[PET-MAD-S 1.6 (machine-learned potential)] TiAu4 (C2/m, #12), antimony-on-gold substitution (SbAu), sublattice concentration 1/24: substitution energy = 1.00 eV
[DFT-PBEsol] Sr2ScPt4Zn3 (C222, #21), aluminum-on-zinc substitution (AlZn) (5-fold site), sublattice concentration 1/9 (remark: doubtful: it relaxed to a cell whose proportions differ from the given one's by over 8%): substitution energy = -0.94 eV